First-principles data

Within r²SCAN, the (010) surface of HfWO4 (space group Cmmm) (13.9 Å film) is found to have an electronic density of states near the Fermi level (within about 0.2 eV) of 0.589 states/eV per atom.
The (100) surface of CsO3Cl (space group Pmn21) (16.4 Å film) was studied in PBEsol, where its E_vac − E_CBM equals 1.04 eV.
Within PBE, a (11-20) film of ScInN2 (about 7 Å thick, with Ga for the outermost Sc) is found to have an average distance from each atom to its closest neighbor of 1.989 angstrom, a thickness between the outermost atoms of 5.343 angstrom and a nearest-neighbor distance between a substituted site and the rest of the film of 1.868 angstrom.
Within LDA, the (100) facet of Ag2 Pd1 Sn1 (space group Pmmn) (d_slab = 9.4 Å) is found to have an electron work function of 4.84 eV.
Within RPBE, B2 MgSc (space group Pm-3m) (remark: doubtful: it includes the strain energy of another functional's geometry) is found to have a formation energy from the elements of -0.03 eV per atom.
Within PET-MAD-S 1.6+D3(BJ) (machine-learned potential), the (110) surface of zinc-blende InSb (space group F-43m) (13.8 Å film) is found to have a surface formation energy of 0.58 J m⁻².
Within PBE, the (100) facet of niobium arsenide (space group I41md) (d_slab = 5.2 Å) is found to have an average distance from each atom to its closest neighbor of 2.566 angstrom, an extent of the slab's atomic coordinates along the surface normal of 3.686 angstrom and a min. internuclear distance of 2.478 angstrom.
The (010) facet of zirconium germanate (space group Cmmm) (d_slab = 10.0 Å) was studied in HSE06@PBE, where its calculated smallest direct gap equals 2.654 eV.
Within optB88-vdW, AgCdAsS3 (space group Cc) is found to have an electron effective mass of 0.39 mₑ.
Within rev-vdW-DF2, the (010) facet of Hf1 N2 Ti1 (space group Pmmn) (d_slab = 8.8 Å) (remark: doubtful: it includes the strain energy of another functional's geometry) is found to have a surface formation energy of 1.91 J m⁻².
Within PBE, gallium(III) telluride (space group Cc) (remark: doubtful) is found to have a Hill-averaged Poisson ratio of 0.212.
Within MS2, a N_O center (next to 1 Ge and 2 Si) in Ge1 O4 Si1 (space group Pmn21) (with 6.25% nitrogen) is found to have a total spin magnetic moment of the cell of 1 μB and a largest on-site spin moment of 0.311 μB.